According to SevenNet-l3i5 (machine-learned potential), Cd substituting for Ga in MnAu2Ga (Fm-3m) (1 in 8) has a substitution energy E_sub of 0.2 eV.
According to vdW-DF3-opt2, Si substituting for Ti in 1T-TiS2 (P-3m1) (1 in 9) has a substitution energy E_sub of 2.9 eV.
At the DFT (PBEsol) level, the Ge_As defect (site 2 of 4) in Mn4As6S3 (R3m, #160) (site fraction 1/12) shows a substitution energy E_sub of 0.3 eV.
At the DFT (PBEsol) level, the Mo_Nb defect in Mg3Nb6O11 (P-3m1, #164) (site fraction 1/12) (remark: doubtful) shows a substitution energy E_sub of 1.3 eV.
At the DFT-LDA level, Bi substituting for Ge in SnPtGe (F-43m) (1 in 8) (remark: doubtful: it includes the strain energy of another functional's geometry) shows a substitution energy E_sub of 0.8 eV.
According to OFR2, the Si_As defect in Ti4N2AsSb (P-6m2, #187) (site fraction 1/4) (remark: doubtful: it includes the strain energy of another functional's geometry) has a substitution energy E_sub of 1.0 eV.
According to r2SCAN meta-GGA, the O_F defect (next to 1 Co) in BiCo2F9 (P321, #150) (site fraction 1/27) (remark: not the ground state; doubtful: the cells may differ in a second way, such as a distortion that only some of them made, so their differences needn't come from the stated change) has a substitution energy E_sub of 1.6 eV.
According to r2SCAN meta-GGA, the Zn_Mg defect (next to 1 Ca and 11 Mg) in CaMg8 (I4/mmm, #139) (site fraction 1/24) has a substitution energy E_sub of 0.0 eV.
At the DFT (PBEsol) level, Al substituting for Ni (site 1 of 3) in Mg3Ni5O8 (R-3m) (1 in 10) (remark: not the ground state; doubtful: the cells may be in different spin or electronic states, so their differences needn't come from the stated change) shows a substitution energy E_sub of -3.7 eV.
According to PET-OMAD-S (machine-learned potential), the Pb_In defect (site 2 of 4) in AuInSn (Cm, #8) (site fraction 1/12) has a substitution energy E_sub of 0.4 eV.
According to HSE06+D3(BJ), the Sb_S defect (site 5 of 6) in anorpiment (arsenious sulfide) (site fraction 1/24) (remark: doubtful: it includes the strain energy of another functional's geometry) has a substitution energy E_sub of 1.7 eV.
At the r2SCAN meta-GGA level, the Ga_Al defect (5-fold site) in Ca2Pt4Al3Si (P-4m2, #115) (site fraction 1/12) shows a substitution energy E_sub of 0.3 eV.
At the r2SCAN+D3(BJ)-ATM level, the Nb_Te defect in Fr4TeO5 (I4, #79) (site fraction 1/4) (remark: doubtful: the cell's symmetry or starting geometry may have kept it from a lower structure) shows a substitution energy E_sub of -4.6 eV.
According to PET-OMat-S+D3(BJ) (machine-learned potential), the Ge_Ga defect (site 5 of 5) in Ga5AlAsSb5 (Pm, #6) (site fraction 1/20) has a substitution energy E_sub of 0.8 eV.
At the HSE06 hybrid DFT level, the Na_Sr defect (9-fold site) in Sr5Ag2In (Fmmm, #69) (site fraction 1/20) shows a substitution energy E_sub of 0.5 eV.
At the MACE-MPA-0 (machine-learned potential) level, the Se_Bi defect in Bi2Si3O9 (P63/m, #176) (site fraction 1/4) shows a substitution energy E_sub of 3.2 eV.
At the rVV10 level, the Li_Mg defect in MgVI4 (R-3m, #166) (site fraction 1/4) shows a substitution energy E_sub of 0.5 eV.
According to r2SCAN meta-GGA, the O_N defect (next to 3 Hf and 3 Sc) in Sc5Hf3N8 (R-3m, #166) (site fraction 1/16) has a substitution energy E_sub of -1.5 eV.
At the PET-OMAD-S (machine-learned potential) level, the Ga_Al defect in ScNiAl (P31m, #157) (site fraction 1/9) shows a substitution energy E_sub of -0.2 eV.
According to DFT-LDA, the Cd_Sc defect (site 2 of 2) in Sc2BiSbTe6 (P1, #1) (site fraction 1/6) (remark: doubtful: it includes the strain energy of another functional's geometry) has a substitution energy E_sub of 3.1 eV.
According to r2SCAN meta-GGA, the Na_Pd defect in L12 FePd3 (site fraction 1/24) (remark: doubtful: it includes the strain energy of another functional's geometry) has a substitution energy E_sub of 1.0 eV.
According to PET-MAD-S 1.6 (machine-learned potential), Cd substituting for Pd (site 1 of 2) in MgPd2Cu (I4/mmm) (1 in 16) has a substitution energy E_sub of 0.6 eV.
At the r2SCAN+D3(BJ)-ATM level, the Se_C defect in 2H-carborundum (site fraction 1/36) shows a substitution energy E_sub of 6.3 eV.
At the r2SCAN+rVV10 level, the P_S defect (2-fold site) in Tl4ZrS4 (C2/m, #12) (site fraction 1/12) shows a substitution energy E_sub of 2.6 eV.
At the DFT (PBEsol) level, the Na_Li defect in LiLaC2N4 (P21/m, #11) (site fraction 1/4) shows a substitution energy E_sub of 0.8 eV.
According to SevenNet-l3i5 (machine-learned potential), Na substituting for Mg (site 2 of 4) in Mg4Cd4Se5Te3 (Pm) (1 in 8) has a substitution energy E_sub of 0.8 eV.
At the HSE06 hybrid DFT level, the Zn_Ir defect in A15 V3Ir (Pm-3n, #223) (site fraction 1/8) (remark: doubtful: it includes the strain energy of another functional's geometry) shows a substitution energy E_sub of 2.9 eV.
According to AM05, the Sn_Rh defect in Rh (elemental rhodium) (site fraction 1/27) (remark: doubtful: it includes the strain energy of another functional's geometry) has a substitution energy E_sub of -0.4 eV.
According to HSE06 hybrid DFT, the Pb_Al defect in MoSi2-type Au2Al (site fraction 1/9) has a substitution energy E_sub of 2.2 eV.
According to HSE06 hybrid DFT, the Li_Al defect in α-titanium aluminium carbide 312 (site fraction 1/8) (remark: doubtful: it includes the strain energy of another functional's geometry) has a substitution energy E_sub of 1.9 eV.
At the DFT (PBEsol) level, Ba substituting for Y in KYSiS4 (P21) (1 in 4) shows a substitution energy E_sub of 2.0 eV.
At the MS0 level, Hf substituting for In in phi-AgIn2 (I4/mcm) (1 in 16) (remark: doubtful: it includes the strain energy of another functional's geometry) shows a substitution energy E_sub of 0.3 eV.